Computed values

Within r2SCAN+rVV10, the reaction GeH3C4H9(g) → GeH2C4H9* + H* (dissociative adsorption; GeH2C4H9 goes to the Ge adatom and H to the Ge rest atom) at an adatom and the nearest rest atom (bare Ge and bare Ge) on clean (111) surface of germanium in its 2×2 adatom reconstruction (A = 1.66 nm² per surface cell) (remark: this method missed its lab check on barriers) is found to have an activation barrier relative to the adsorbed state of 0.97 eV, an E_TS − E(separated reactants) of 0.47 eV, a barrier for the reverse reaction of 1.74 eV and an overall activation energy, largest rise from any state to a later one of 0.97 eV.
The etch step (*N)2(*NH)Si(NH2) + HF(g) + HF(g) → (*N)2SiF(NH2)···*NH2 + HF(g) (HF adding across the Si-N back bond (to *NH), with a second HF as the proton's relay) on amorphous Si3N4 functionalized with NH2 (4.3/nm²) and NH (4.3/nm²) (reactive Si, pre-reaction Si–N bond lengths 1.71, 1.71, 1.81, 1.85 Å, 1.16 nm² supercell) was studied in rev-vdW-DF2//r2SCAN+rVV10 (remark: r2SCAN+rVV10 missed its lab check on barriers; a higher saddle may lie on the way; a proton is already shared or passed in the adsorbed state; its edge-sharing tetrahedra may be unusually reactive; one patch of a glass that a learned potential made; one site of one small amorphous model; other bonds change too; the saddle covers only a later part of the step; the surface is metastable, as it has a lower form), where its activation barrier relative to the adsorbed reactants equals 1.13 eV.